TM predicts that VPt (P4/mmm) has a formation energy from the elements of -0.56 eV per atom. BEEF-vdW predicts that B₄P₃Sb (P3m1, trigonal) (ε_[1-100] = -0.5%, uniaxial) has a strain energy of 0.358 meV/atom and an applied uniaxial stress (σ > 0 for tension) of -1.600 GPa. r2SCAN+D3(BJ)-ATM gives Sr₅MgO₆ (C2/m, monoclinic) ((100) in-plane biaxial strain of +1%) (remark: without LO-TO splitting) a highest optical phonon frequency at Γ of 463 cm-1. HSE06 hybrid DFT predicts that CaMgAu₂In₂ (P-3m1, trigonal) (using the SrMgAu₂In₂ cell parameters) has a density of states within about 0.2 eV of the Fermi energy of 0.309 states/eV per atom. vdW-DF3-opt2 predicts that BaSn₂ (P6₃/mmc, hexagonal) has a density of states within about 0.4 eV of the Fermi energy of 0.337 states/eV per atom. SG4 gives Ti (P6/mmm) (-2.4% uniaxial strain along [1-100]) a calculated bandgap of 0.00 eV. When unstrained Ti (P63/mmc) is measured, the band gap is 0 eV (a metal, no gap). r2SCAN+rVV10 gives ordered Cd₀.₅Zn₀.₅Se₀.₇₅Te₀.₂₅ (R3m, rhombohedral) a formation energy from the elements of -0.68 eV per atom. optB88-vdW predicts that ZrV₄W (F-43m, cubic) (under 6 GPa pressure) has a density of states within about 0.2 eV of the Fermi energy of 1.391 states/eV per atom. DFT (PBEsol) predicts that TiPd₅Zn (P4/mmm, tetragonal) has a formation energy from the elements of -0.46 eV per atom. DFT (PBEsol) gives Cu₃Sn₂S₂ (R-3m, rhombohedral) (using the Pd₃Sn₂S₂ cell parameters) (remark: doubtful) a density of states within about 0.2 eV of the Fermi energy of 0.470 states/eV per atom. DFT-LDA gives ordered Mg₀.₇₅Zn₀.₂₅Se (Amm2, orthorhombic) a calculated bandgap of 1.85 eV. r2SCAN+rVV10 gives TiSTe (P-3m1, trigonal) (under biaxial strain of -4.5% in the (0001) plane, other dimensions fixed) a lowest ω_opt(Γ) (< 0 if imaginary) of 39.52 cm-1.